Computed values

[r2SCAN] tetragonal ZrSnSe4 (I-4, No. 82), +3% equibiaxial strain in (001): hole conductivity effective mass (directional harmonic mean) = 0.943 m₀, strain energy per atom = 1.196 meV atom⁻¹, mean biaxial stress (tension positive) = 0.203 GPa
[PBEsol] hexagonal ZrSiC2 (P63mc, No. 186): hole conductivity effective mass (directional harmonic mean) = 0.686 m₀
[GFN1-xTB (tight binding)] TiO2-II, -1.5% equibiaxial strain in (010): hole conductivity effective mass (directional harmonic mean) = 1.182 m₀, strain energy per atom = 3.747 meV atom⁻¹, mean biaxial stress (tension positive) = -4.463 GPa; vs lab value: unstrained TiO2 (anatase, I41/amd): hole mass = 0.8 m_e (298 K)
[PBEsol] cubic ordered PbZr0.5Ti0.5O3 (Fm-3m, No. 225): hole conductivity effective mass (directional harmonic mean) = 0.439 m₀
[PBEsol] monoclinic BAl3N4 (C2/m, No. 12): hole conductivity effective mass (directional harmonic mean) = 0.863 m₀
[PBEsol] InGaS3 (C2/m) (remark: doubtful: the gap is so narrow that the bands may be inverted): hole conductivity effective mass (directional harmonic mean) = 0.172 m₀
[PBEsol] Sc2AlN3 (Immm), +1% biaxial strain in the (001) plane: hole conductivity effective mass (directional harmonic mean) = 0.405 m₀, strain energy per atom = 3.193 meV atom⁻¹, mean biaxial stress (tension positive) = 4.915 GPa
[PBEsol] monoclinic InCu2ScO4 (C2/m, No. 12) (remark: doubtful): hole conductivity effective mass (directional harmonic mean) = 3.297 m₀
[PBEsol] tetragonal Ga2S2Te (I41md, No. 109), under biaxial strain of +2.4% in the (001) plane, other dimensions fixed (remark: doubtful): hole conductivity effective mass (directional harmonic mean) = 1.870 m₀, strain energy per atom = 5.543 meV atom⁻¹
[r2SCAN] CsTlCl3 (Fm-3m): hole conductivity effective mass (directional harmonic mean) = 0.610 m₀
[PBE] tetragonal ordered Hf0.5Zr0.5GeO4 (I-4m2, No. 119): hole conductivity effective mass (directional harmonic mean) = 2.306 m₀
[PBEsol] monoclinic HfGeSiN4 (Pm, No. 6) (remark: doubtful): hole conductivity effective mass (directional harmonic mean) = 1.552 m₀
[PBE+D3(BJ)] trigonal Pd3P2S8 (P-3m1, No. 164): hole conductivity effective mass (directional harmonic mean) = 1.227 m₀
[r2SCAN] β-Zr2N2S: hole conductivity effective mass (directional harmonic mean) = 0.479 m₀
[LAK] tetragonal Sn3PbSr2O9 (P4/mmm, No. 123), P = 4 GPa: hole conductivity effective mass (directional harmonic mean) = 1.439 m₀
[PBEsol] monoclinic ordered PbS0.25Te0.75 (Pm, No. 6) (remark: doubtful): hole conductivity effective mass (directional harmonic mean) = 0.141 m₀
[TASK] orthorhombic ordered GeS0.5Se0.5 (Pmn21, No. 31), +2.4% equibiaxial strain in (010) (remark: doubtful): hole conductivity effective mass (directional harmonic mean) = 0.943 m₀
[r2SCAN] orthorhombic WO3 (Cmcm, No. 63), uniaxially strained by +1.2% along [001] (remark: doubtful): hole conductivity effective mass (directional harmonic mean) = 1.607 m₀
[PBEsol] tetragonal ordered PbHf0.5Zr0.5O3 (I4mm, No. 107), +1% equibiaxial strain in (110) (remark: doubtful): hole conductivity effective mass (directional harmonic mean) = 0.560 m₀
[LDA] trigonal GaAl4ScN6 (P3m1, No. 156): hole conductivity effective mass (directional harmonic mean) = 0.876 m₀, Hill shear modulus = 89.84 GPa, isotropic Young's modulus in the Voigt–Reuss–Hill (VRH) scheme = 233.8 GPa, C11 = 347.7 GPa, C12 = 131.4 GPa
[revPBE] hexagonal Y2O3 (P-3m1, No. 164), +1% equibiaxial strain in (0001): hole conductivity effective mass (directional harmonic mean) = 0.937 m₀, strain energy per atom = 2.012 meV atom⁻¹, mean biaxial stress (tension positive) = 2.561 GPa
[r2SCAN] defect chalcopyrite ZnGa2Se4 (I-4), +1% biaxial strain in the (001) plane: hole conductivity effective mass (directional harmonic mean) = 0.352 m₀, strain energy per atom = 0.761 meV atom⁻¹, mean biaxial stress (tension positive) = 0.614 GPa
[PBE] CaF2 (Fm-3m), +1% biaxial strain in the (111) plane: hole conductivity effective mass (directional harmonic mean) = 1.869 m₀, strain energy per atom = 1.022 meV atom⁻¹, mean biaxial stress (tension positive) = 1.151 GPa
[PBEsol] tetragonal NiKPS4 (P42/mnm, No. 136), +3% equibiaxial strain in (001) (remark: doubtful): hole conductivity effective mass (directional harmonic mean) = 4.524 m₀